Simulation summary

1. amorphous ternary oxide containing indium and gallium in a mole ratio of 2 to 1, Ga atom (neighbours O at 1.84, 1.86, 1.87 and 2.18 Å; H at 2.05 Å; nearest metal Ga at 2.89 Å; 1.92 Å from the defect) at an O vacancy holding one H (charge 0; as H on metal; the missing O was bonded to 2 In and 2 Ga; nearest metals Ga at 1.9 Å, Ga at 2.1 Å, In at 2.2 Å, In at 2.6 Å and Ga at 3.4 Å): LAK on r2SCAN geometries (remark: a learned potential made the glass; the structure isn't a minimum in HSE06; it may ionize in a larger cell; this form is never the stable one in HSE06) l = 0 component of the spin population in the atom's PAW augmentation sphere 0.014 electrons, p-orbital spin population in the atom's PAW sphere 0.016 electrons, local d spin magnetization in the PAW sphere 0.009 electrons
2. amorphous Ga-Zn oxide (Ga:Zn = 5:1), Ga atom (neighbours O at 1.84, 1.89, 1.92, 2.06 and 2.09 Å; nearest metal Ga at 2.88 Å; 2.98 Å from the defect) at an O vacancy (charge +1; the missing O was bonded to 4 Ga; nearest metals Ga at 1.8 Å, Ga at 2.0 Å, Ga at 2.2 Å, Ga at 2.4 Å and Ga at 3.0 Å): LAK on r2SCAN geometries (remark: a learned potential made the glass; this form is never the stable one in HSE06) l = 0 component of the spin population in the atom's PAW augmentation sphere 0.006 electrons, p-orbital spin population in the atom's PAW sphere 0.005 electrons, local d spin magnetization in the PAW sphere 0.001 electrons
3. amorphous In-Ga-Zn oxide (In:Ga:Zn = 1:3:6), O atom (neighbours Ga at 1.82 Å (which has 3 O), Ga at 1.87 Å (4 O), Zn at 2.04 Å (4 O); 1.71 Å from the defect) at an O vacancy holding one H (charge 0; as H on metal; the missing O was bonded to 2 Ga and 1 Zn; nearest metals Ga at 1.7 Å, Zn at 2.0 Å, Ga at 2.3 Å, Zn at 3.2 Å and Ga at 3.3 Å): LAK on r2SCAN geometries (remark: a learned potential made the glass; this form is never the stable one in HSE06) l = 0 component of the spin population in the atom's PAW augmentation sphere 0.004 electrons, p-orbital spin population in the atom's PAW sphere 0.061 electrons
4. amorphous indium gallium zinc oxide with an atomic ratio of In:Ga:Zn = 1:4:1, Ga atom (neighbours O at 1.84, 1.86, 1.88 and 1.89 Å; nearest metal Ga at 3.14 Å; 4.95 Å from the defect) at an O vacancy with one H 3.0 Å away (charge 0; as a hydroxyl; the missing O was bonded to 1 In and 2 Ga; the metals nearest to the vacant site are Ga at 1.4 Å, In at 1.7 Å, Ga at 1.7 Å, Ga at 3.3 Å and Ga at 3.4 Å): DFT (r2SCAN) (remark: a learned potential made the glass; it may ionize in a larger cell) l = 0 component of the spin population in the atom's PAW augmentation sphere 0.012 electrons, p-orbital spin population in the atom's PAW sphere 0.006 electrons, local d spin magnetization in the PAW sphere 0.001 electrons
5. amorphous ternary oxide containing gallium and zinc in a mole ratio of 1 to 5, Ga atom (neighbours O at 1.82, 1.83, 1.87 and 1.90 Å; nearest metal Zn at 2.83 Å; 4.61 Å from the defect) at an O vacancy holding one H (charge 0; as H on metal; the missing O was bonded to 4 Zn; nearest metals Zn at 1.9 Å, Zn at 1.9 Å, Zn at 2.2 Å, Zn at 2.7 Å and Zn at 2.9 Å): LAK on r2SCAN geometries (remark: a learned potential made the glass; it may ionize in a larger cell; this form is never the stable one in HSE06) l = 0 component of the spin population in the atom's PAW augmentation sphere 0.002 electrons, p-orbital spin population in the atom's PAW sphere 0.002 electrons, local d spin magnetization in the PAW sphere 0.000 electrons
6. amorphous InGaZnO4 of low density (5.53 g/cm³), In atom (neighbours O at 2.09, 2.10, 2.23 and 2.31 Å; nearest metal In at 3.10 Å; 1.72 Å from the defect) with the most spin in its sphere at an O vacancy holding one H (charge 0; as H on metal; the missing O was bonded to 2 In and 1 Ga; nearest metals In at 1.7 Å, In at 2.1 Å, Ga at 2.9 Å, Zn at 3.0 Å and Ga at 3.1 Å): DFT (r2SCAN) (remark: a learned potential made the glass; it may ionize in a larger cell; this form is never the stable one in HSE06) l = 0 component of the spin population in the atom's PAW augmentation sphere 0.140 electrons, p-orbital spin population in the atom's PAW sphere 0.087 electrons, local d spin magnetization in the PAW sphere 0.005 electrons
7. amorphous In-Ga-Zn oxide (In:Ga:Zn = 1:1:2), O atom (neighbours Ga at 1.82 Å (which has 4 O), Zn at 1.93 Å (4 O), In at 2.17 Å (4 O); 3.04 Å from the defect) at an O vacancy holding one H (charge 0; as H on metal; the missing O was bonded to 1 In and 2 Zn; nearest metals Zn at 1.7 Å, Zn at 2.0 Å, In at 2.3 Å, Zn at 3.0 Å and Zn at 3.1 Å): DFT (r2SCAN) (remark: a learned potential made the glass; this form is never the stable one in HSE06) l = 0 component of the spin population in the atom's PAW augmentation sphere 0.011 electrons, p-orbital spin population in the atom's PAW sphere 0.107 electrons
8. amorphous indium gallium zinc oxide with an atomic ratio of In:Ga:Zn = 10:1:1, O atom (neighbours In at 2.08 Å (which has 5 O), In at 2.19 Å (5 O), In at 2.22 Å (4 O), In at 2.43 Å (5 O); 3.19 Å from the defect) at an O vacancy (charge +1; the missing O was bonded to 2 In and 1 Ga; nearest metals In at 1.8 Å, In at 2.2 Å, Ga at 2.8 Å, In at 3.2 Å and In at 3.5 Å): LAK on r2SCAN geometries (remark: a learned potential made the glass; it may ionize in a larger cell; this form is never the stable one in HSE06) l = 0 component of the spin population in the atom's PAW augmentation sphere 0.007 electrons, p-orbital spin population in the atom's PAW sphere 0.081 electrons